Computed values

According to r²SCAN, the 4H polytype of SiC (P6₃mc) with bismuth substituted for 2.08% of its carbon atoms (1.0×10²¹ dopants per cm³) (periodic array of neutral dopants, site beside 4 Si (hexagonal), at the undoped r2SCAN lattice, site symmetry 3m) (remark: not checked against measurements; another form is close in energy, and other methods may prefer it) has a mean bond distance between the bismuth atom and its first neighbours of 2.358 Å, a shortest bond length around Bi of 2.357 Å, a max. Bi NN distance of 2.361 Å, a shift of Bi away from its nominal lattice site of 0.02 Å, an average bond length of the replaced host atom before doping of 1.886 Å and a ⟨Δa/a⟩ expected on full cell relaxation of 0.839 %.
According to r²SCAN, cubic SiC (3C, F-43m) with 3.7% of the carbon atoms replaced by bismuth (1.8×10²¹ cm⁻³) (neutral impurities periodically arranged on sites of -43m symmetry, cell dimensions from r2SCAN for the undoped crystal) (remark: not checked against measurements) has a mean bond distance between the bismuth atom and its first neighbours of 2.318 Å, a shift of Bi away from its nominal lattice site of 0.00 Å and an average bond length of the replaced host atom before doping of 1.887 Å.
According to r²SCAN, F-43m SiGe containing 2.2×10²⁰ cm⁻³ of Bi_Si defects (0.926% of Si sites) (alloy with chemical order, periodic uncharged dopants, r2SCAN-optimized lattice of the undoped material, site-symmetry group -43m) (remark: not checked against measurements) has a mean bond distance between the bismuth atom and its first neighbours of 2.681 Å, a shift of Bi away from its nominal lattice site of 0.00 Å and an average bond length of the replaced host atom before doping of 2.402 Å.
According to r²SCAN, F-43m GaAs containing 3.4×10²⁰ cm⁻³ of Bi_As defects (1.56% of As sites) (neutral impurities periodically arranged on sites of -43m symmetry, cell dimensions from r2SCAN for the undoped crystal) (remark: not checked against measurements) has a mean bond distance between the bismuth atom and its first neighbours of 2.634 Å, a shift of Bi away from its nominal lattice site of 0.00 Å and an average bond length of the replaced host atom before doping of 2.454 Å.
At the r²SCAN level, Si3Ge (P-4m2) with Bi on 6.25% of the Ge sites (7.5×10²⁰ cm⁻³) (ordered alloy, periodic array of neutral dopants, at the undoped r2SCAN lattice, site symmetry -42m) (remark: not checked against measurements) shows a mean bond distance between the bismuth atom and its first neighbours of 2.632 Å, a shift of Bi away from its nominal lattice site of 0.00 Å and an average bond length of the replaced host atom before doping of 2.396 Å.
At the r²SCAN level, cubic SiC (3C, F-43m) with 6.25% of the carbon atoms replaced by bismuth (3.0×10²¹ cm⁻³) (neutral impurities periodically arranged on sites of -43m symmetry, cell dimensions from r2SCAN for the undoped crystal) (remark: not checked against measurements) shows a mean bond distance between the bismuth atom and its first neighbours of 2.350 Å, a shift of Bi away from its nominal lattice site of 0.00 Å and an average bond length of the replaced host atom before doping of 1.887 Å.
At the r²SCAN level, heavily doped Si (Fd-3m) with Bi substituting for 1.85% of the host atoms (9.2×10²⁰ cm⁻³) (neutral impurities periodically arranged on sites of -43m symmetry, cell dimensions from r2SCAN for the undoped crystal) (remark: not checked against measurements) shows a mean bond distance between the bismuth atom and its first neighbours of 2.609 Å, a shift of Bi away from its nominal lattice site of 0.00 Å and an average bond length of the replaced host atom before doping of 2.357 Å.